## clean (100) surface of TiN, SiH3(NSi2H6) adsorbed on a full inhibitor layer of aniline (bound by aniline → C6H6N* + ½ H2; 4.5 per nm²), less one molecule per cell,, 1.78 nm² surface unit cell
r2SCAN+rVV10 results
d(H_ads–Ti_surf), shortest: 1.84 Å
d(Si_ads–N_surf), shortest: 2.01 Å
closest Si···N contact, Si of the molecule to N of an inhibitor: 1.93 Å
z(Si, precursor) − z(top heavy atom, undisturbed layer): -3.7 Å
Bader net charge of the adsorbate: 0.17 e

## W (110), bare, reaction CH3S* + H2 → MeSH + H* at a full inhibitor layer of methanethiol (bound by MeSH → CH3S* + ½ H2; 8.1 per nm²), at a gas pressure of 10 Pa, in a 1.48 nm² simulation cell
transition-state theory on r2SCAN+rVV10 results
remark: this method missed its lab check on layers' densities and losses; a higher saddle may lie on the way
Arrhenius activation energy of the reaction from the adsorbed state at 250 °C: 1.32 eV
log10 of the prefactor of the reaction from the adsorbed state in s⁻¹ at 250 °C: 11.0
log10 of the rate constant from the adsorbed state in s⁻¹ at 250 °C: -1.7
decadic logarithm of the reverse reaction rate constant, k in s⁻¹, at 250 °C: 6.0
log10 of the reactive sticking coefficient at 250 °C: -14.9

## methylated amorphous SiO2 with 2.8 Si-CH3/nm² and 1.4 OH/nm² (model of SiOCH), reaction O-H* + Si(nBu)(OH)3 → O-Si(nBu)(OH)2* + H2O (Si(nBu)(OH)3 = butyltrihydroxysilane), at a gas pressure of 10 Pa, in a 1.45 nm² simulation cell
transition-state theory on ωB97M-V//r2SCAN+rVV10 results
remark: r2SCAN+rVV10 missed its lab check on sticking probabilities; one patch of a glass that a learned potential made; the slab may have a lower form
log10 of net reaction events per site per second at 150 °C, disregarding competing reactions: -7.9
log10 of net reaction events per site per second at 250 °C, disregarding competing reactions: -7.2
log10 of net reaction events per site per second at 350 °C, disregarding competing reactions: -6.7
log10 of net reaction events per site per second at 450 °C, disregarding competing reactions: -6.3

## Cu (111), bare, reaction [C4H9S]* + SiH2(NEt2)2 → NEt2* + [C4H9S]SiH2(NEt2) (SiH2(NEt2)2 = bis(diethylamino)silane) at a full inhibitor layer of butanethiol (bound by BuSH → C4H9S* + ½ H2; 6.1 per nm²), at a gas pressure of 10 Pa, in a 1.48 nm² simulation cell
transition-state theory on rev-vdW-DF2//r2SCAN+rVV10 results
remark: not checked against measurements; a surface atom is drawn up, over an unknown barrier; from a constrained structure, not a true saddle; the final products' energy is unknown; with estimated vibrations
log10 of net reaction events per site per second at 150 °C, disregarding competing reactions: -36.1
log10 of net reaction events per site per second at 250 °C, disregarding competing reactions: -29.7
log10 of net reaction events per site per second at 350 °C, disregarding competing reactions: -25.3

## amorphous HfO2 with 6.7×10¹⁴ OH/cm², reaction O-H* + Hf(NMe2)4 → O-Hf(NMe2)3* + HNMe2 (Hf(NMe2)4 = tetrakis(dimethylamido)hafnium) at a full inhibitor layer of benzoic acid (bound by PhCOOH + OH* → C7H5O2* + H2O; 5.0 per nm²), 1.19 nm² surface unit cell
HSE06-D3(BJ)//r2SCAN+rVV10 results
remark: not checked against measurements; from a constrained structure, not a true saddle; one patch of a glass that a learned potential made
ETS − E(separated reactants): 8.48 eV
ETS − EIS, with the adsorbed state as initial state (IS): 9.27 eV
inhibitor-induced shift in transition-state energy (inhibited minus uninhibited surface, each at its best site): 10.53 eV

## Ru (0001), bare, reaction Ru(acac)2(CO)2 → Ru(acac)2(CO)* + CO* (Ru(acac)2(CO)2 = bis(acetylacetonato)dicarbonylruthenium) at a full inhibitor layer of acetic acid (bound by AcOH → C2H3O2* + ½ H2; 7.6 per nm²), less one molecule per cell,, 1.57 nm² surface unit cell
rev-vdW-DF2//r2SCAN+rVV10 results
remark: not checked against measurements; the inhibitors move aside, over an unknown barrier
reaction energy from the separated reactants to the adsorbed products: 1.19 eV